First-principles data

Within PBEsol ΔSCF on r²SCAN geometries, a B–Cu defect pair (B_Si–Cu_i) in low quartz (silica) (charge 0, atom: B with 4 O at 1.42 to 1.54 Å, part of the defect) (remark: such values missed their lab check, which had only other elements) is found to have a core-level B 1s binding-energy shift (relative to B on Si's site at charge -1) of 1.32 eV.